## Nb2CoCuSn2 in P3m1, (11-20) surface, 8.7 Å film
PET-OMat-S (machine-learned potential) results
surface energy: 1.35 J/m²